DFT results

## gas-phase reaction In(iBu)3 → In(iBu)2 + iBu
a collision-limit estimate on r²SCAN-D4//PBE0-D3(BJ) results
remark: not checked against measurements
log10 of an upper bound on the high-pressure rate constant in s⁻¹ at 200 °C: -3.6
log10 of an upper bound on the high-pressure rate constant in s⁻¹ at 300 °C: 0.7
log10 of an upper bound on the high-pressure rate constant in s⁻¹ at 400 °C: 3.7

## addition channel of the gas-phase MoOF₄ + SiH₂Cl₂ reaction leading to Mo(SiH₂ClO)ClF₄
r²SCAN-D4//ωB97X-D3(BJ) results
remark: not checked against measurements
enthalpy of reaction at 298 K: 7.3 kJ/mol

## low-density amorphous InGaZnO₄ (5.24 g/cm³), O atom (bonded to 2 In and 2 Zn; 2.70 Å from the defect) at an O vacancy holding one H (charge +1; as H on metal; the missing O was bonded to 1 In, 1 Ga and 1 Zn; nearest metals Zn at 1.8 Å, In at 2.0 Å, Ga at 2.8 Å, Zn at 3.0 Å and Zn at 3.3 Å)
HSE06 on r²SCAN geometries results
remark: such values missed their lab check; a learned potential made the glass; the structure isn't a minimum in HSE06
oxygen-17 quadrupolar coupling C_Q: -1.77 MHz

## Cu(111) (clean), band of the skeletal bend at CH bonded to two C (mixed with the skeletal bend at CH bonded to two C and Cu; skeletal bend at C bonded to two C and N; the 5th highest in wavenumber of 5 such; one mode per cell) at the reacting site after the step aniline → NHPh* + H* (aniline dissociates at a bond to H), computational cell 0.9 nm² in area
rev-vdW-DF2 results
remark: not checked against measurements; the product may have lower forms
IIR per cell (E ⊥ surface): 0.1 km/mol

## α-cristobalite SiO₂(101) surface with a single-silanol density of 4.9 nm⁻², reaction O-GaMe2* + H2O → O-GaMe(OH)* + CH4 (co-reactant's ligand exchange; following O-H* + GaMe3 → O-GaMe2* + CH4; the grafted Ga is bonded to one O and one OH of the surface), slab model with a 1.63 nm² lateral cell
transition-state theory on r²SCAN+rVV10 results
remark: this method missed its lab check on barriers
log rate (base 10, s⁻¹ per free site) with the gas at 1 Torr as the initial state, at 200 °C: -0.8
log rate (base 10, s⁻¹ per free site) with the gas at 1 Torr as the initial state, at 300 °C: -0.5
log rate (base 10, s⁻¹ per free site) with the gas at 1 Torr as the initial state, at 400 °C: -0.2
log10 of the rate constant in s⁻¹ from the adsorbed state at 100 °C: -2.1
log10 of the rate constant in s⁻¹ from the adsorbed state at 200 °C: 0.8
log10 of the rate constant in s⁻¹ from the adsorbed state at 300 °C: 2.6

## amorphous In-Ga mixed oxide with a molar In-to-Ga ratio of 2:1, O atom (bonded to 2 In and 1 Ga; to 3 In and 1 Ga without the defect; 3.95 Å from the defect) at an O vacancy holding one H (charge -1; as H on metal; the missing O was bonded to 2 In and 1 Ga; nearest metals In at 1.4 Å, In at 1.9 Å, Ga at 2.2 Å, In at 3.4 Å and In at 3.4 Å)
HSE06 on r²SCAN geometries results
remark: such values missed their lab check; a learned potential made the glass; metals trap two of the electrons, and in HSE06 such forms are almost never as stable as charge +1; the sign means little, as η is near 1
oxygen-17 quadrupolar coupling C_Q: 2.41 MHz

## isolated neutral Sr–Re atom pair, energetically lowest electronic state obtained
scalar-relativistic r²SCAN results
energy of the next electron configuration found above the lowest at 1.8 Å separation: 0.02 eV
energy of the next electron configuration found above the lowest at 2 Å separation: 0.86 eV
energy of the next electron configuration found above the lowest at 2.2 Å separation: 0.68 eV
energy of the next electron configuration found above the lowest at 2.4 Å separation: 0.47 eV
energy of the next electron configuration found above the lowest at 2.6 Å separation: 0.18 eV

## uptake of one C₄H₆O₄ molecule by [Ti(OH)₄(H₂O)₂](aq) to produce [Ti(C₄H₅O₄)(OH)₃(H₂O)](aq) with loss of 2 H₂O, ligand, in any protonation state: succinate
r²SCAN-D4/SMD//B3LYP-D4 with no outer waters results
remark: not checked against measurements, and ωB97M-V/SMD's mean absolute error on binding constants is 8.1 log units
common logarithm of the reaction equilibrium constant at 25 °C: 5.9

## reaction Ru(cymene)(chd)* + O* → Ru(cyclo[CH2CHCHCHCHCH])(cymene)* + OH* on Ru(10-15), chd: 1,3-cyclohexadiene, cymene: p-cymene
RPBE//rev-vdW-DF2 results
remark: this method puts whole depositions too far uphill
ΔrE for separately adsorbed species: -0.22 eV

## gaseous CoCl(CO), name: carbonylchlorocobalt
ωB97M-V//ωB97X-D3(BJ) results
ΔE for cation relaxation from the neutral equilibrium structure: -0.47 eV

## HCOOH adsorbed at the bare (101) facet of anatase-phase TiO₂, molecular adsorbate, areal density 0.86 nm⁻²
HSE06-D3//r²SCAN+rVV10 results
adsorption energy, defined as E(adsorbate/surface) − E(surface) − E(free adsorbate): -1.22 eV

## wurtzite zinc monoxide, Ga_Zn–N_O, charge 0, atom: O with 1 Ga at 1.90 Å and 3 Zn at 2.00 to 2.03 Å, 1.9 Å from the defect
r²SCAN ΔSCF results
remark: such values missed their lab check
O 1s core-level binding energy shift from the defect-free crystal: 0.45 eV
initial-state term of ΔEB(O 1s) (defective minus perfect crystal): 0.45 eV
final-state term of the O 1s CLS (referenced to the defect-free bulk): 0.00 eV

## surface-fluorinated monoclinic HfO₂(1̄11) (F coverage: 18.3 atoms/nm²), ligand transfer F* + AlCl(CH3)2 → CH3* + AlFCl(CH3), which hands CH3 to a top Hf atom (originally bonded to 5 F and 3 O; already with 1 CH3 in place of as many F), periodic surface cell, 1.31 nm² in area
rev-vdW-DF2//r²SCAN+rVV10 results
remark: not checked against measurements; a surface atom is also pulled from its site; the starting surface has a lower form; the surface is metastable, as it has a lower form
energy of the adsorbed products relative to the separated reactants, before desorption: -1.03 eV

## C dangling bond back-bonded to three Si atoms near the Al₂O₃/4H-SiC(0001) interface, 0.9 Å into the 4H-SiC from interface 2, the C face, (000-1), of 4H-SiC against Al2O3, total charge 0, reaction: C• + H2 → C-H + H
RPBE results
remark: one path at one site in one model; the released atom ends up bonded, not free; the start is hardly a minimum; no saddle lies above both ends; the same calculation in HSE06 missed its lab check
energy barrier from the initial state to the transition state: 0.00 eV

## the gas-phase dissociative electron attachment e⁻ + SnF4(SMe2) → SnF3(SMe2)⁻ (as loosely held pieces) + F
PBE0-D3(BJ)//ωB97X-D3(BJ) results
remark: not checked against measurements
thermochemical onset at 0 K: 0.96 eV

## SiO₂/Si(111) stack, Si atom (bonded to 1 H at 1.52 Å, 1 O at 1.69 Å and 3 Si at 2.36 to 2.49 Å; bonded to the added H; 0.4 Å into the Si from the interface) at interstitial H (charge -1; 0.6 Å into the amorphous SiO2 from the interface) in a stack
HSE06 ΔSCF results
remark: atoms' shifts narrowly missed their lab check; one small model of the interface; a lower structure may be missing; the frozen core made Si's shifts 12% too large in test molecules
ΔEB(Si 2p) referenced to the mean EB inside the Si without the defect: 0.05 eV

## gas-phase reaction MgFCl → MgCl + F
a collision-limit estimate on ωB97M(2)//PBE0-D3(BJ) results
remark: not checked against measurements
log10 of an upper bound on the high-pressure rate constant in s⁻¹ at 200 °C: -45.3
log10 of an upper bound on the high-pressure rate constant in s⁻¹ at 300 °C: -34.5
log10 of an upper bound on the high-pressure rate constant in s⁻¹ at 400 °C: -26.9

## the reaction Rh(chd)* → Rh* + chd* on Rh(211), chd: 1,3-cyclohexadiene
RPBE//rev-vdW-DF2 results
ETS − EIS, with the adsorbed reactant as initial state: 0.91 eV

## ThCr2Si2-type BaRh₂As₂, structure optimized with r2SCAN
PBEsol + Boltzmann transport with a constant mean free path results
remark: the same calculation in r2SCAN missed its lab check; the mean Hall coefficient's sign depends on the scattering that is assumed
ordinary RH at 295 K (H ∥ a, low-field limit, negative if electron-like): -0.654 ×10⁻¹⁰ m³/C
ordinary Hall coefficient R0 in the low-field limit (T = 295 K, H ∥ c, negative for electrons): -0.776 ×10⁻¹⁰ m³/C
295 K ordinary Hall coeff. (low field, avg. over directions, − for electrons, + for holes): -0.695 ×10⁻¹⁰ m³/C

## bilayer of WSSe (S-W-Se from the bottom) on MoSSe (S-Mo-Se from the bottom) in AbA BcB stacking, stacking sequence read from the bottom up, capital letters denote anions, lattice-matched by strain
rev-vdW-DF2 with spin-orbit coupling results
remark: not checked against measurements
Γ-point valence band edge referenced to the upper vacuum level: -4.700 eV
VBM weight on layer 1 from the bottom: 69 %
VBM weight on layer 2 from the bottom: 31 %
conduction band edge Ec at 0.55 of the Γ–K distance from the zone center, relative to the vacuum level on the upper side: -3.673 eV
layer 1 contribution to the CBM (layers counted from the bottom): 17 %
layer 2 contribution to the CBM (layers counted from the bottom): 83 %

## rupture of the Si–Si bond in Si(SiH₃)F₂-SiH₃ (a cluster representing silicon) on acid hydrolysis with H₃O⁺ in aqueous medium, 3 extra explicit H2O, [etchant] = 1 M, direct route, no adduct
LC-ωPBE-D3(BJ)/SMD//B3LYP-D4 results
remark: this method missed its lab check; probably too high, as the hydronium must stay beside the bond
ΔG(separated reactants → reactant complex) at 25 °C: 38.3 kJ/mol
Gibbs energy of the transition state relative to the separated reactants (Si-O forms, Si-Si breaks and H transfer, 25 °C): 167.6 kJ/mol
Gibbs free energy change from the separated reactants to the product complex at 25 °C: -64.5 kJ/mol

## gas-phase silylation Pt(CH3)2(cod) + Si2H6 → Pt(SiH3)(CH3)(cod) + SiH3CH3, cod: 1,5-cyclooctadiene
transition-state theory with Eckart tunneling on ωB97M-V//ωB97X-D3(BJ) results
remark: not checked against measurements
log10 of the fraction of collisions leading to reaction at 100 °C (high-pressure limit): -16.4
log10 of the fraction of collisions leading to reaction at 200 °C (high-pressure limit): -14.3
log10 of the fraction of collisions leading to reaction at 300 °C (high-pressure limit): -12.9
log10 of the fraction of collisions leading to reaction at 400 °C (high-pressure limit): -11.9

## gas-phase reaction Sn(SiCl3)Cl3 → SnCl3 + SiCl3
ωB97M-V//PBE0-D3(BJ) results
bond dissociation energy at 298 K (as an enthalpy): 253.6 kJ/mol
Gibbs free energy of reaction at 298 K and 1 bar: 199 kJ/mol
Gibbs free energy of reaction at 500 K and 1 bar: 159 kJ/mol
Gibbs free energy of reaction at 700 K and 1 bar: 119 kJ/mol

## the reaction PF* → F* + P* on Co/Si-terminated CoSi(100)
r²SCAN+rVV10//rev-vdW-DF2 results
remark: not checked against measurements; the slab's lower magnetic state isn't used
ΔrE for separately adsorbed species: -1.24 eV

## substitutional Ta on the Ti site in amorphous Ti₄₂C₁₇N₄₁, arithmetic mean over sites
RPBE on r²SCAN geometries results
remark: not checked against measurements; a learned potential made the glass; sites were chosen for an easy hop of the host's atom
attractive interaction energy with a neighbouring Ti vacancy (negative if repulsive): 0.09 eV
energy barrier for hopping into an adjacent Ti vacancy: 1.84 eV
activation energy offset from titanium self-diffusion by vacancy hopping (migration energy difference minus vacancy binding energy): 0.42 eV

## (111)-oriented polar orthorhombic Hf₀.₅Zr₀.₅O₂ (space group Pca2_1) between short-circuited (0001)-oriented ruthenium electrodes, 6 cation planes thick, ordered alloy, hcp Ru strained to fit the film, abrupt single-domain model, polarization counted from cubic fluorite, with Nb in place of all the outermost cations and 1/2 O added for each outermost cation at its top interface, polarized toward the top interface
PBEsol on r²SCAN+rVV10 geometries results
remark: not checked against measurements; the film became distorted at an interface
top-interface n-type SBH change from its stoichiometric value: -0.22 eV

## amorphous BN with sp² bonding, one He atom, at one supercell's bottleneck, ringed by 7 B and 7 N atoms and centred 1.7 Å from the nearest atom of the empty host, with a closest He–N contact of 2.19 Å
r²SCAN+rVV10 results
remark: not checked against measurements; the glass is a bond-switching model
percolation barrier for permeation through the glass, measured from the free gas: 1.04 eV
ETS − E_min for diffusion (TS: highest point of the easiest path through the glass, min: lowest-energy site): 1.10 eV
change in the permeation barrier due to zero-point motion: 0.06 eV

## w-aluminium nitride, O_N–Hᵢ, lowest-energy structure taken separately for each charge
HSE results
remark: the pair may not be bound; not checked against measurements
relaxation volume at charge +2, Fermi level at the top of the valence band: 5.1 Å3
relaxation volume of the defect with charge +2, electron chemical potential at the CBM: 19.1 Å3
strain derivative of the defect formation energy, dE_f/dε, for biaxial tension in the (001) plane, q = +2, EF at the VBM: 96 meV/%
minimum ∂E_form/∂ε over orientations, uniaxial tension along [100] with lateral relaxation, charge state +2, Fermi level at Ev: 27 meV/%
strain coefficient of the formation energy (tension positive) for uniaxial loading along [100] with free lateral relaxation, most positive over orientations, charge +2, Fermi level at EV: 37 meV/%

## the reaction Zn(C2H5)2(g) + MoO2Br2(g) → Mo(s) + ZnBr2(g) + C2H6(g) + 2 CO(g) + 2 H2(g)
optB88-vdW//rev-vdW-DF2 results
remark: this method missed its lab check, putting depositions too far uphill
reaction energy without zero-point or thermal corrections: 2.04 eV
Gibbs reaction energy at 200 °C, all gases at 1 bar each: -0.84 eV
Gibbs reaction energy at 300 °C, all gases at 1 bar each: -1.34 eV
Gibbs reaction energy at 400 °C, all gases at 1 bar each: -1.85 eV

## bare Au(111), ordered monolayer of the thiol C11H25NS (R-SH → RS* + ½ H2, R = 11-aminoundecyl)
BEEF-vdW on rev-vdW-DF2 geometries results
remark: not checked against measurements; without the metal adatoms that real thiolates bind; without the herringbone reconstruction; a small difference, which magnifies errors
reaction energy per additional molecule as coverage goes from 3.92 to 4.58 nm⁻² (negative if favourable): -1.1 eV
reaction energy per additional molecule as coverage goes from 4.58 to 5.49 nm⁻² (negative if favourable): 1.0 eV

## decomposition of surface-bound CCH₂OH to surface-bound CCHOH and hydrogen adatom on Ir(111)
r²SCAN+rVV10//rev-vdW-DF2 results
remark: not checked against measurements
ΔrE for separately adsorbed species: -0.35 eV

## antipolar orthorhombic (Pbca) HfO2 with Ca on 3.12% of the cation sites and compensating vacancies on 1.56% of the O sites, clamped to the polar phase's (111) plane at -2% biaxial strain, in its own lowest orientation, one quasi-random Hf31CaO63 cell
HSE06 on r²SCAN+rVV10 geometries results
remark: not checked against measurements
highest occupied electronic level measured from that of the polar Pca2_1 film, with energies lined up at the anions: -0.11 eV
conduction band minimum relative to that of the polar Pca21 film (aligned at the anions): 0.09 eV